- Ir2Ni in I4/mmm, (001) surface, 16.2 Å film: vdW-DF-C09 vacuum work function 5.6 eV